| compound | case | method | zero-point correction to the barrier height measured from the adsorbed reactants [eV] | ΔE_ZPE of the TS, referenced to infinitely separated reactants [eV] | ΔE_ZPE for reactant adsorption before reaction [eV] | change in zero-point energy from isolated reactants to isolated products [eV] |
|---|---|---|---|---|---|---|
| α-cristobalite SiO2(101) with 4.9 single silanols per nm² | reaction O-Ti(C5H5)(NMe2)2* + H2O → O-Ti(C5H5)(NMe2)(OH)* + HNMe2 (co-reactant's ligand exchange; following O-H* + TiCp(NMe2)3 → O-Ti(C5H5)(NMe2)2* + HNMe2; the grafted Ti is bonded to one O of the surface), 1.63 nm² cell | r2SCAN+rVV10 | -0.07 | 0.04 | 0.11 | 0.07 |